Calculated properties

HSE06 ΔSCF on r2SCAN+rVV10 geometries gives an N atom (in H6HfN3; bonded to 2 H and Hf; accepting an H bond from N; one of 3 alike) of the adsorbed product of the step N-HfCl(NH2)2* + NH3 → N-Hf(NH2)3* + HCl (earlier: HfCl4 binds at N-H and loses Cl as HCl, then NH3 replaces the grafted group's Cl with NH2, releasing HCl (twice)) on Si₃N₄(0001) (β phase, NH₂: 6.0 nm⁻², NH: 6.0 nm⁻²) (coverage = 0.67/nm2) (remark: its lab check passed, but had no case like this; the product may have lower forms) a binding energy Eb of the nitrogen 1s level with respect to the vacuum level of the surface without adsorbates (calibrated to one measured line) of 401.16 eV and a N 1s core-level shift with respect to the substrate line of 0.72 eV. r2SCAN ΔSCF on r2SCAN+rVV10 geometries gives an N atom (in a molecule with no bond to the surface; bonded to 2 C and Si; accepting an H bond from O) of intact adsorbed SiMe3(NMe2) on amorphous SiO2 with 4.1 OH per nm² (coverage 0.69 per nm²) (remark: its lab check passed, but had no case like this; one small patch, and a learned potential made the glass; the surface is metastable, as it has a lower form) a binding energy Eb of the nitrogen 1s level with respect to the vacuum level of the surface without adsorbates (calibrated to one measured line) of 404.50 eV.